Simulation summary

| formula | symmetry | functional | Hf-5d N(EF) per eV per Hf atom | Pd-4d N(EF) per eV per Pd atom |
|---|---|---|---|---|
| LiHfPd6 | P4/mmm | r2SCAN | 0.76 | 0.74 |